First-principles data

Ag5Bi2O6 (P-31m) was studied in r²SCAN, where its mean atoms-in-molecules (AIM) basin volume for Ag equals 19.3 Å3, its mean atoms-in-molecules (AIM) basin volume for Bi equals 16.4 Å3 and its mean atoms-in-molecules (AIM) basin volume for O equals 12.9 Å3.

MoPd2Au2 (P-3m1) was studied in r²SCAN, where its mean atoms-in-molecules (AIM) basin volume for Mo equals 14.3 Å3, its mean atoms-in-molecules (AIM) basin volume for Pd equals 15.6 Å3 and its mean atoms-in-molecules (AIM) basin volume for Au equals 17.5 Å3.

Within r²SCAN, Zr2AuAl2 (P4/mbm) is found to have a mean atoms-in-molecules (AIM) basin volume for Zr of 16.6 Å3, a mean atoms-in-molecules (AIM) basin volume for Au of 32.0 Å3 and a mean atoms-in-molecules (AIM) basin volume for Al of 14.4 Å3.

Within r²SCAN, Na3La2YS6 (C2/m) is found to have a mean atoms-in-molecules (AIM) basin volume for Na of 9.7 Å3, a mean atoms-in-molecules (AIM) basin volume for La of 21.0 Å3, a mean atoms-in-molecules (AIM) basin volume for Y of 14.7 Å3 and a mean atoms-in-molecules (AIM) basin volume for S of 34.9 Å3.

Within r²SCAN, RhAg7 (Fm-3m) is found to have a mean atoms-in-molecules (AIM) basin volume for Rh of 17.9 Å3 and a mean atoms-in-molecules (AIM) basin volume for Ag of 16.6 Å3.

Within r²SCAN, Sc4Ni5Zn (P4/mmm) is found to have a mean atoms-in-molecules (AIM) basin volume for Sc of 10.7 Å3, a mean atoms-in-molecules (AIM) basin volume for Ni of 18.4 Å3 and a mean atoms-in-molecules (AIM) basin volume for Zn of 12.7 Å3.

Within r²SCAN, NaTlSO4 (P31c) is found to have a mean atoms-in-molecules (AIM) basin volume for Na of 9.1 Å3, a mean atoms-in-molecules (AIM) basin volume for Tl of 32.0 Å3, a mean atoms-in-molecules (AIM) basin volume for S of 3.6 Å3 and a mean atoms-in-molecules (AIM) basin volume for O of 17.8 Å3.

LiTlScBr5 (C2/c) was studied in r2SCAN+rVV10, where its mean atoms-in-molecules (AIM) basin volume for Li equals 3.9 Å3, its mean atoms-in-molecules (AIM) basin volume for Tl equals 32.8 Å3, its mean atoms-in-molecules (AIM) basin volume for Sc equals 10.4 Å3 and its mean atoms-in-molecules (AIM) basin volume for Br equals 39.0 Å3.